| crystal | symmetry | system | method | remark | highest optical phonon frequency at Γ [cm⁻¹] |
|---|---|---|---|---|---|
| CsSbTe2 | R3m | - | r2SCAN | without LO-TO splitting | 150 |
| Bi₂S₂Se | R3̄m, rhombohedral | - | rVV10 | without LO-TO splitting | 241 |
| Ga₅CoLa | P4/mmm, tetragonal | - | HSE06 | without LO-TO splitting | 232 |
| SnCaS₃ | R3̄c, rhombohedral | - | SevenNet-0 (machine-learned potential) | without LO-TO splitting | 327 |
| CoPdAs | F-43m | - | r2SCAN | doubtful: a missing or small moment may come from starting with too little spin, or none; without LO-TO splitting | 235 |
| GaZn₂Ag | R3m, rhombohedral | +1.12% shear strain between [1-100] and [11-20] | PBEsol | without LO-TO splitting | 209 |
| Al₂Ga₂Sr₂TeS₇ | Cm, monoclinic | +1.2% uniaxial strain along [100] | PBEsol | without LO-TO splitting | 457 |
| Au₅Ta | C2/m, monoclinic | at 6 GPa | PET-OMAD-S (machine-learned potential) | without LO-TO splitting | 171 |
| thortveitite-type Sc2Ge2O7 | C2/m | +0.75% biaxial strain in the (100) plane | r2SCAN | without LO-TO splitting | 1028 |
| ZrRhPdAu | Pmmm | -0.8% uniaxial strain along [010] | PBEsol | without LO-TO splitting | 200 |
| Cs3TeO4H | P-43m | - | MACE-MPA-0 (machine-learned potential) | without LO-TO splitting | 711 |
| Hf2SiO | P63/mmc | - | HSE06 | without LO-TO splitting | 464 |
| WC-type zirconium monosulfide | - | - | PBEsol | without LO-TO splitting | 330 |
| SrBaB₂S₅ | P1, triclinic | - | r2SCAN | without LO-TO splitting | 924 |
| BiCuOTe | P4/nmm, tetragonal | - | PET-MAD-S 1.6 (machine-learned potential) | without LO-TO splitting | 382 |
| RbCs₂AsF₆ | Fm3̄m, cubic | - | PET-MAD-S 1.6 (machine-learned potential) | without LO-TO splitting | 459 |